[rev-vdW-DF2] SiH2I2* → SiHI2* + H* on Br-precovered, Si-terminated Mo3Si(110) (7.4 Br/nm²), A = 1.35 nm² (remark: this method missed its lab check on clean surfaces' barriers; the layer rearranges into a higher form than its reference, and a lower one may exist; an adsorbed state may be short-lived; only an estimate, as no saddle converged): reverse activation barrier from the separately adsorbed products = 0.22 eV
[rev-vdW-DF2] the reaction Si2H6* → 2 SiH3* on Si-terminated tetragonal MoSi2(112) precovered with 4.0 N(CH3)2 per nm², 1.24 nm² cell (remark: this method missed its lab check on clean surfaces' barriers; an adsorbed state may be short-lived; the barrier may be too high, as the path starts above the reactants' lowest state): reverse activation barrier from the separately adsorbed products = 1.75 eV
[rev-vdW-DF2] reaction NH* → H* + N* on Al/Co-terminated CoAl(110) precovered with 14.3 Al per nm², A = 0.91 nm² (remark: this method missed its lab check on clean surfaces' barriers; the surface itself rearranges): reverse activation barrier from the separately adsorbed products = 1.78 eV
[rev-vdW-DF2] reaction Si2H6* → SiH3SiH2* + H* on Si-terminated MnP-type RhSi(011) (axes b < a < c) precovered with 4.4 CH2CHCH2 per nm², A = 1.58 nm² (remark: this method missed its lab check on clean surfaces' barriers; the layer rearranges into a higher form than its reference, and a lower one may exist; the barrier may be too high, as the path starts above the reactants' lowest state; the saddle is mainly another motion than the bond's breaking): reverse activation barrier from the separately adsorbed products = 2.06 eV
[rev-vdW-DF2] reaction SiH3Cl* → SiH3* + Cl* on Si-terminated TaSi2(10-12) precovered with 3.9 N(CH3)2 per nm², A = 1.53 nm² (remark: this method missed its lab check on clean surfaces' barriers; the surface itself rearranges; the layer rearranges into a higher form than its reference, and a lower one may exist): reverse activation barrier from the separately adsorbed products = 1.47 eV
[rev-vdW-DF2] the reaction Si2H6* → SiH3SiH2* + H* on Rh(111) precovered with 2.5 Me-amd per nm², 1.57 nm² cell, Me-amd: N,N'-dimethylacetamidinate (remark: this method missed its lab check on clean surfaces' barriers; an adsorbate has partly split; the saddle has no imaginary mode on a rigid slab; the saddle is mainly another motion than the bond's breaking; further bonds break past the saddle): reverse activation barrier from the separately adsorbed products = 4.50 eV
[r2SCAN+rVV10//rev-vdW-DF2] transfer of one chlorine atom from NiCl2* to the surface, leaving NiCl*, on NiAl(110) (Al/Ni-terminated, 3.2 preadsorbed CH3CH(CH2)CH3/nm²), A = 0.94 nm² (remark: the same calculation in rev-vdW-DF2 missed its lab check on clean surfaces' barriers): reverse activation barrier from the separately adsorbed products = 0.60 eV, energy of the transition state less that on the clean surface, both relative to the gas = 0.06 eV
[rev-vdW-DF2] the reaction SiH4* → SiH3* + H* on Ni/Si-terminated NiSi(111) precovered with 1.9 dmap per nm², 1.54 nm² cell, dmap: 1-dimethylamino-2-propoxide (remark: this method missed its lab check on clean surfaces' barriers; the layer rearranges into a lower form than its reference; the layer has a lower arrangement that the search missed): reverse activation barrier from the separately adsorbed products = 1.47 eV